{"compound": "Rb5LiNiSi2O8", "space_group": "C2/c", "method": "r2SCAN+U", "rms displacement u_rms of O along [100] at T = 298 K [Å]": 0.125, "root-mean-square displacement of oxygen atoms along b at 298 K [Å]": 0.135, "r.m.s. amplitude of thermal vibration of O along the c-axis at T = 298 K [Å]": 0.121}